We ran RPBE//rev-vdW-DF2 on the reaction Cu(P(CH3)3)Cp(g) + 1/2 O2(g) + NH3(g) → Cu(s) + CpH(g) + P(CH3)3(g) + 1/2 N2(g) + H2O(g) (remark: this method missed its lab check, putting depositions too far uphill) and found that its electronic reaction energy is -1.92 eV, its reaction free energy with each gas at 1 bar (200 °C) is -2.64 eV, its reaction free energy with each gas at 1 bar (300 °C) is -2.77 eV and its reaction free energy with each gas at 1 bar (400 °C) is -2.89 eV. We ran optB88-vdW//rev-vdW-DF2 on the reaction MoH2Cp2(g) + 16 N2H4(g) → Mo(s) + 10 HCN(g) + 22 NH3(g) (remark: this method missed its lab check, putting depositions too far uphill) and found that its electronic reaction energy is -10.94 eV, its reaction free energy with each gas at 1 bar (200 °C) is -23.63 eV, its reaction free energy with each gas at 1 bar (300 °C) is -25.97 eV and its reaction free energy with each gas at 1 bar (400 °C) is -28.32 eV. We ran r2SCAN+rVV10//rev-vdW-DF2 on the net deposition reaction 5 Ti(N(CH3)2)4(gas) + 6 SiH3Cl(gas) = Ti5Si3(solid) + 3 SiH2Cl2(gas) + 20 CH3NCH2(gas) + 16 H2(gas) (remark: this method missed its lab check, putting depositions too far uphill) and found that its electronic reaction energy is 28.97 eV, its reaction free energy with each gas at 1 bar (200 °C) is 7.25 eV, its reaction free energy with each gas at 1 bar (300 °C) is 3.46 eV and its reaction free energy with each gas at 1 bar (400 °C) is -0.36 eV. When the reaction Ir(C2H4)2Cp(g) + 16/5 N2H4(g) → Ir(s) + 32/5 HCN(g) + 9/2 H2(g) + 13/5 CH4(g) is calculated with optB88-vdW//rev-vdW-DF2 (remark: this method missed its lab check, putting depositions too far uphill), the electronic reaction energy is 3.04 eV, the reaction free energy with each gas at 1 bar (200 °C) is -4.92 eV, the reaction free energy with each gas at 1 bar (300 °C) is -6.25 eV and the reaction free energy with each gas at 1 bar (400 °C) is -7.59 eV. When the reaction 3/2 ScCp2Cl(g) → Sc(s) + 1/2 ScCl3(g) + 15/2 C2H2(g) is calculated with r2SCAN+rVV10//rev-vdW-DF2 (remark: this method missed its lab check, putting depositions too far uphill), the electronic reaction energy is 21.31 eV, the reaction free energy with each gas at 1 bar (200 °C) is 15.27 eV, the reaction free energy with each gas at 1 bar (300 °C) is 14.16 eV and the reaction free energy with each gas at 1 bar (400 °C) is 13.04 eV. We ran r2SCAN+rVV10//rev-vdW-DF2 on the reaction Ti(N(CH3)2)3Cp(g) + 2 SiH2Cl2(g) → TiSi2(s) + CpH(g) + 3 CH3NCH2(g) + H2(g) + 4 HCl(g) (remark: this method missed its lab check, putting depositions too far uphill) and found that its electronic reaction energy is 7.86 eV, its reaction free energy with each gas at 1 bar (200 °C) is 3.29 eV, its reaction free energy with each gas at 1 bar (300 °C) is 2.45 eV and its reaction free energy with each gas at 1 bar (400 °C) is 1.62 eV.